First-principles data

DFT-HSE06 run on tetragonal Ag2 Si1 Te4 Zn1 (space group No. 82) finished: net magnetization = 0.0 μB per atom
r2SCAN+rVV10 run on Pd2RhTe2 (space group Ibam) finished: net magnetization = 0.0 μB per atom
DFT-r2SCAN run on SmCu4Ag (space group F-43m) (remark: 4f moments left out) finished: net magnetization = 0.0 μB per atom
DFT-r2SCAN run on AgCdGaTe3 (space group I-42d) finished: net magnetization = 0.0 μB per atom